Computed values

1. tetragonal CaRuRhC2 (space group I-4m2), Ag_Ru defect, 1 out of 5: r2SCAN substitution energy E_sub 2.31 eV
2. thortveitite-type scandium pyrogermanate, Se_Ge defect, 1 out of 8: r2SCAN substitution energy E_sub 4.92 eV
3. tetragonal SrRu2Ge2 (space group I4/mmm), Al_Ge defect, 1 out of 10: r2SCAN+rVV10 (remark: doubtful: it includes the strain energy of another functional's geometry) substitution energy E_sub 0.59 eV
4. alpha-Ti (space group P63/mmc), Ir substituting for Ti, 1 in 36: r2SCAN substitution energy E_sub -1.19 eV
5. Hf2GeSb (space group R3m), Bi substituting for Sb, 1 in 13: LDA (remark: doubtful: it includes the strain energy of another functional's geometry) substitution energy E_sub 0.67 eV
6. tetragonal palladium sulfide, Br_S defect, 1 out of 16: optB86b-vdW (remark: doubtful: it includes the strain energy of another functional's geometry) substitution energy E_sub 0.74 eV
7. stannite Cu2ZnSiTe4 (space group I-42m), Au_Zn defect, 1 out of 4: PET-OMAD-S (machine-learned potential) substitution energy E_sub 0.80 eV
8. rhombohedral Sc2NO (space group R-3m), Lu_Sc defect, 1 out of 26: r2SCAN+SOC substitution energy E_sub 0.53 eV
9. trigonal Sr6PdNi (space group P-31c), Li_Pd defect, 1 out of 4: SevenNet-0 (machine-learned potential) substitution energy E_sub 1.89 eV
10. 3R-indium monoselenide, Pt_In defect (site 2 of 2), 1 out of 14: rVV10 substitution energy E_sub 1.99 eV
11. A15 Nb3Ir, Lu_Nb defect, 1 out of 24: SevenNet-0 (machine-learned potential) substitution energy E_sub 0.58 eV
12. monoclinic Cd3ZnS2Te2 (space group Pm), P_S defect (next to 4 Cd), 1 out of 8: PBEsol substitution energy E_sub 1.95 eV
13. orthorhombic In3AlAs2Sb2 (space group Pmm2), Sn_As defect (next to 4 In), 1 out of 8: HSE06 (remark: doubtful: it includes the strain energy of another functional's geometry) substitution energy E_sub 1.59 eV
14. monoclinic MgPb5SSe5 (space group P2/m), As_Se defect (next to 6 Pb), 1 out of 10: rev-vdW-DF2 (remark: doubtful: it includes the strain energy of another functional's geometry) substitution energy E_sub 1.52 eV
15. Ti5Se4 (space group I4/m), Ta substituting for Ti (12-fold site), 1 in 15: PBEsol substitution energy E_sub 0.49 eV
16. tetragonal TaMoN (space group P4/nmm), Zr_Ta defect, 1 out of 8: rMS-RPBEl (remark: doubtful: it includes the strain energy of another functional's geometry) substitution energy E_sub -1.35 eV